Calculated properties

According to LAK on r²SCAN+rVV10 geometries, γ-InSe (R3m) doped with N on 6.25% of the Se sites (1.1×10²¹ cm⁻³) (layered bulk, ordered neutral dopant array, 3m site with 3 nearest In in its layer's upper half along z, undoped-host r2SCAN+rVV10 cell, no SOC) (remark: not checked against measurements; another form is close in energy, and other methods may prefer it; its carriers are neither clearly free nor bound) has a conduction-band shift ΔEc relative to the undoped crystal, aligned at the host cores of -0.252 eV, a fraction of spectral weight preserved at the conduction band edge of 79 %, a fraction of the conduction band edge state on nitrogen of 4.4 % and a minority-minus-majority spin splitting of the conduction band minimum (CBM) of 0.071 eV. According to r2SCAN, Si (Fd-3m) with V on 1.56% of the Si sites (7.7×10²⁰ cm⁻³) (periodic array of neutral dopants, at the undoped r2SCAN lattice, no spin-orbit coupling) (remark: not checked against measurements; its carriers are neither clearly free nor bound) has a conduction-band shift ΔEc relative to the undoped crystal, aligned at the host cores of 0.069 eV, a fraction of spectral weight preserved at the conduction band edge of 82 %, a fraction of the conduction band edge state on vanadium of 9.6 % and a minority-minus-majority spin splitting of the conduction band minimum (CBM) of -0.032 eV.